First-principles data

Formula, System, Functional, Remark, Result
amorphous SiO2 surface with an OH density of 4.1 nm⁻², "reaction O-H* + Ru(dmbd)(CO)3 → O-Ru(CO)3(dmbd·H)* (Ru(dmbd)(CO)3 = tricarbonyl(2,3-dimethylbutadiene)ruthenium) at a full inhibitor layer of (dimethylamino)trimethylsilane (bound by SiMe3(NMe2) + H* → SiC3H9* + C2H7N; 2.8 per nm²), less one molecule per cell,, lateral cell area 1.45 nm², under 10 Pa of gas", transition-state theory on rev-vdW-DF2//r²SCAN+rVV10, "not checked against measurements; one patch of a glass that a learned potential made; the product can fall back, so it assumes a further step that takes 1 s; the slab has a lower form; with estimated vibrations", "log10 of the net rate per site in s⁻¹ at 150 °C, ignoring competing reactions -23.9; log10 of the net rate per site in s⁻¹ at 250 °C, ignoring competing reactions -22.1; log10 of the net rate per site in s⁻¹ at 350 °C, ignoring competing reactions -21.2"
amorphous Al2O3 surface with an OH density of 7.2 nm⁻², "reaction O-[C3H9Si]* + MoOCl4 → O-MoOCl3* + [C3H9Si]Cl at a full inhibitor layer of (dimethylamino)trimethylsilane (bound by SiMe3(NMe2) + H* → SiC3H9* + C2H7N; 2.7 per nm²), less one molecule per cell,, lateral cell area 1.11 nm², under 10 Pa of gas", transition-state theory on rev-vdW-DF2//r²SCAN+rVV10, not checked against measurements; one patch of a glass that a learned potential made; the slab has a lower form; with estimated vibrations, "log10 of the net rate per site in s⁻¹ at 250 °C, ignoring competing reactions -3.7; log10 of the net rate per site in s⁻¹ at 400 °C, ignoring competing reactions -3.0; log10 of the net rate per site in s⁻¹ at 550 °C, ignoring competing reactions -2.5"
amorphous Si3N4 with 4.3×10¹⁴ cm⁻² NH2 and 4.3×10¹⁴ cm⁻² NH, "reaction [C2H2N3]* + MoO2Cl2 → Cl* + [C2H2N3]MoO2Cl at a full inhibitor layer of 1,2,4-triazole (bound by triazole + NH2* → C2H2N3* + NH3; 3.4 per nm²), less one molecule per cell,, lateral cell area 1.16 nm², under 10 Pa of gas", transition-state theory on ωB97M-V//r²SCAN+rVV10, not checked against measurements; its edge-sharing tetrahedra may be unusually reactive; one patch of a glass that a learned potential made; the slab has a lower form; with estimated vibrations, "log10 of the net rate per site in s⁻¹ at 250 °C, ignoring competing reactions -15.6; log10 of the net rate per site in s⁻¹ at 400 °C, ignoring competing reactions -11.3; log10 of the net rate per site in s⁻¹ at 550 °C, ignoring competing reactions -9.4"
bare Ru(0001) surface, "reaction AlCl3 → AlCl2* + Cl* at a full inhibitor layer of (dimethylamino)trimethylsilane (bound by SiMe3(NMe2) → SiC5H14N* + ½ H2; 1.9 per nm²), lateral cell area 1.57 nm², under 10 Pa of gas", transition-state theory on rev-vdW-DF2//r²SCAN+rVV10, "not checked against measurements; from a constrained structure, not a true saddle; the inhibitors move aside, over an unknown barrier; the top may be a constrained point on the way into the layer; with estimated vibrations", "log10 of the net rate per site in s⁻¹ at 150 °C, ignoring competing reactions -6.6; log10 of the net rate per site in s⁻¹ at 250 °C, ignoring competing reactions -3.7; log10 of the net rate per site in s⁻¹ at 350 °C, ignoring competing reactions -2.8"
amorphous HfO2 with 6.7 OH per nm², "reaction [C5H7O2]* + HfCp(NMe2)3 → NMe2* + [C5H7O2]Hf(C5H5)(NMe2)2* (HfCp(NMe2)3 = (cyclopentadienyl)tris(dimethylamido)hafnium) at a full inhibitor layer of acetylacetone (enol) (bound by Hacac + OH* → C5H7O2* + H2O; 3.3 per nm²), less one molecule per cell,, 1.19 nm² cell, gas at 10 Pa", transition-state theory on rev-vdW-DF2//r²SCAN+rVV10, "not checked against measurements; a higher saddle may lie on the way; from a constrained structure, not a true saddle; one patch of a glass that a learned potential made; other bonds change too; with estimated vibrations", "log10 of the net rate per site in s⁻¹ at 150 °C, ignoring competing reactions -30.9; log10 of the net rate per site in s⁻¹ at 250 °C, ignoring competing reactions -25.9; log10 of the net rate per site in s⁻¹ at 350 °C, ignoring competing reactions -22.5"
clean TiN (100) facet, "reaction Ru(PhEt)(Et-chd) → Ru(PhEt)* + Et-chd* (Ru(PhEt)(Et-chd) = (1-ethyl-1,4-cyclohexadiene)(ethylbenzene)ruthenium) at a full inhibitor layer of ethanol (bound by EtOH → C2H5O* + ½ H2; 6.7 per nm²), lateral cell area 1.78 nm², under 10 Pa of gas", transition-state theory on optB88-vdW//r²SCAN+rVV10, "not checked against measurements; a surface atom is drawn up, over an unknown barrier; from a constrained structure, not a true saddle; its electronic state is in doubt; the final products' energy is unknown; with estimated vibrations", "log10 of the net rate per site in s⁻¹ at 150 °C, ignoring competing reactions -73.1; log10 of the net rate per site in s⁻¹ at 250 °C, ignoring competing reactions -59.4; log10 of the net rate per site in s⁻¹ at 350 °C, ignoring competing reactions -50.1"
bare W(110) surface, "reaction [C3H7O]* + Hf(NMe2)4 → NMe2* + [C3H7O]Hf(NMe2)3 (Hf(NMe2)4 = tetrakis(dimethylamido)hafnium) at a full inhibitor layer of isopropanol (bound by iPrOH → C3H7O* + ½ H2; 4.0 per nm²), less one molecule per cell,, lateral cell area 1.48 nm², under 10 Pa of gas", transition-state theory on optB88-vdW//r²SCAN+rVV10, "not checked against measurements; from a constrained structure, not a true saddle; with estimated vibrations", "log10 of the net rate per site in s⁻¹ at 150 °C, ignoring competing reactions -13.2; log10 of the net rate per site in s⁻¹ at 250 °C, ignoring competing reactions -11.9; log10 of the net rate per site in s⁻¹ at 350 °C, ignoring competing reactions -11.1"